Calculated properties

According to r²SCAN, the (0 1 0) face of ZnGa₃ON₃ in No. 31 has an ionization energy of 5.7 eV.

According to r²SCAN+rVV10, the (1 0 1) face of Ca₂HgZnS₄ in No. 121 has an ionization energy of 5.8 eV.

At the r²SCAN level, the (0001) face of Ba₂CaC₆O₆N₆ in No. 148 shows an ionization energy of 5.8 eV.

At the r²SCAN+rVV10 level, the (0 0 1) face of Pb₃Tb₁₄Se₂₄ in No. 5 (remark: 4f levels left out) shows an ionization energy of 5.3 eV.

At the r²SCAN level, the (1 2 0) face of Mg₂SeS in No. 33 shows an ionization energy of 6.4 eV.

According to r²SCAN, the (1 0 1̄) face of Mg₃In₂Se₆ in No. 12 has an ionization energy of 5.8 eV.

At the r²SCAN+rVV10 level, the (1 0 2) face of MgCdZn₂S₄ in No. 121 shows an ionization energy of 6.4 eV.

According to r²SCAN, the (0001) face of Cs₃Nd(PO₄)₂ in No. 164 (remark: 4f levels left out) has an ionization energy of 4.8 eV.

According to r²SCAN, the (1 0 1) face of marcasite iron ditelluride (without spin polarization) has an ionization energy of 4.7 eV.

At the r²SCAN+rVV10 level, the (0 0 1) face of CsBeF₃ in No. 62 shows an ionization energy of 7.7 eV.

According to r²SCAN+rVV10, the (1 2 0) face of MgSnN₂ (magnesium tin nitride) in No. 33 has an ionization energy of 4.7 eV.

At the r²SCAN level, the (1 1 0) face of RbNbO₃ (rubidium niobate) in No. 99 shows an ionization energy of 6.3 eV.